DFT results

ScInN2 (Cm) | PET-MAD-S 1.6+D3(BJ) (machine-learned potential) | atomic volume: 11.8 Å³/atom
GeSb2Se2Te2, sheet, +2% in-plane uniaxial strain perpendicular to the shortest lattice vector, other dimensions fixed | LDA (remark: doubtful) | electron affinity χ: 4.22 eV
Ga3NAs2 (I-4m2, no. 119) | PET-OMat-S (machine-learned potential) | single-crystal elastic constant C44: 57.47 GPa | ν_H: 0.244 | empirically estimated Vickers hardness: 7.295 GPa | polycrystalline longitudinal sound velocity: 5.145 km s⁻¹ | polycrystalline transverse sound velocity: 2.992 km s⁻¹ | Debye temperature from elastic constants: 369.5 K
w-BN (P63mc), +1% uniaxial strain along [1-100] | HSE06@PBE | calculated energy band gap: 6.54 eV; vs measured: unstrained BN (hexagonal, P63/mmc): band gap 5.96 eV (quasi-direct)